DFT-r2SCAN predicts that LaNiP [I41md] has an interband ε2 (0.5 eV) of 14, an interband ε2 (0.75 eV) of 15, an interband ε2 (1 eV) of 29, an interband ε2 (1.25 eV) of 26, an interband ε2 (1.5 eV) of 16 and an interband ε2 (2 eV) of 17. DFT-r2SCAN predicts that Ca<sub>2</sub>YGa<sub>8</sub> [Immm, #71] has an interband ε2 (0.5 eV) of 27, an interband ε2 (0.75 eV) of 23, an interband ε2 (1 eV) of 22, an interband ε2 (1.25 eV) of 26, an interband ε2 (1.5 eV) of 19 and an interband ε2 (2 eV) of 24. r2SCAN+rVV10 predicts that TiSnSe4 [C2/m] has an interband ε2 (3 eV) of 7.4 and an interband ε2 (5 eV) of 9.2. DFT-r2SCAN predicts that BaRh<sub>6</sub>Bi<sub>4</sub> [P-6m2, #187] has an interband ε2 (3 eV) of 12 and an interband ε2 (5 eV) of 7.4. r2SCAN+U gives Sr<sub>4</sub>Ta<sub>3</sub>VO<sub>12</sub> [Im-3m, #229] an interband ε2 (0.5 eV) of 0.55, an interband ε2 (0.75 eV) of 0.05, an interband ε2 (1 eV) of 0.00, an interband ε2 (1.25 eV) of 1.5, an interband ε2 (1.5 eV) of 21 and an interband ε2 (2 eV) of 1.2. DFT-r2SCAN predicts that Y2Ta3Si4 [P21/c] has an interband ε2 (3 eV) of 14 and an interband ε2 (5 eV) of 10. DFT-r2SCAN gives Ca<sub>2</sub>Ni<sub>3</sub>RhGe<sub>4</sub> [P-4m2, #115] an interband ε2 (3 eV) of 8.0 and an interband ε2 (5 eV) of 7.3. DFT-r2SCAN predicts that Ag<sub>4</sub>SF<sub>4</sub> [C2/m, #12] has an interband ε2 (0.5 eV) of 19, an interband ε2 (0.75 eV) of 5.8, an interband ε2 (1 eV) of 10, an interband ε2 (1.25 eV) of 7.1, an interband ε2 (1.5 eV) of 6.6 and an interband ε2 (2 eV) of 2.1. DFT-r2SCAN predicts that NiMn2Se4 [Fd-3m] has an interband ε2 (3 eV) of 8.9 and an interband ε2 (5 eV) of 3.9. DFT-r2SCAN gives Ba<sub>2</sub>Au<sub>3</sub>Ga<sub>4</sub>Sb [P-4m2, #115] an interband ε2 (3 eV) of 13 and an interband ε2 (5 eV) of 5.4. DFT-r2SCAN gives Zr4C3N [Pm-3m] an interband ε2 (3 eV) of 9.9 and an interband ε2 (5 eV) of 10. DFT-r2SCAN gives Sr<sub>2</sub>Ge<sub>3</sub> [Cmcm, #63] an interband ε2 (0.5 eV) of 19, an interband ε2 (0.75 eV) of 20, an interband ε2 (1 eV) of 19, an interband ε2 (1.25 eV) of 19, an interband ε2 (1.5 eV) of 18 and an interband ε2 (2 eV) of 11. DFT-r2SCAN gives V<sub>2</sub>Mo<sub>3</sub>Cr [Cmmm, #65] an interband ε2 (3 eV) of 26 and an interband ε2 (5 eV) of 15. r2SCAN+rVV10 predicts that BaZnBiF [P4/nmm, #129] has an interband ε2 (0.5 eV) of 0.04, an interband ε2 (0.75 eV) of 0.03, an interband ε2 (1 eV) of 0.11, an interband ε2 (1.25 eV) of 0.19, an interband ε2 (1.5 eV) of 0.50 and an interband ε2 (2 eV) of 3.1. DFT-r2SCAN predicts that Zr<sub>3</sub>TiCu<sub>2</sub> [P4/mmm, #123] has an interband ε2 (0.5 eV) of 80, an interband ε2 (0.75 eV) of 51, an interband ε2 (1 eV) of 46, an interband ε2 (1.25 eV) of 34, an interband ε2 (1.5 eV) of 31 and an interband ε2 (2 eV) of 18. DFT-r2SCAN predicts that InCr<sub>4</sub>S<sub>8</sub> [F-43m, #216] has an interband ε2 (0.5 eV) of 10, an interband ε2 (0.75 eV) of 5.3, an interband ε2 (1 eV) of 2.2, an interband ε2 (1.25 eV) of 3.1, an interband ε2 (1.5 eV) of 3.0 and an interband ε2 (2 eV) of 4.1.